r2SCAN predicts that Ru→Rh substitution (Ru in place of Rh) at the Σ3 (111)[11̄0] symmetric tilt GB in CsCl-structure RhAl (0.61 nm² per solute atom) (remark: not checked against measurements) has a minimum segregation energy over all sites, relative to a substitutional site in bulk RhAl (negative if bound) of 0.28 eV.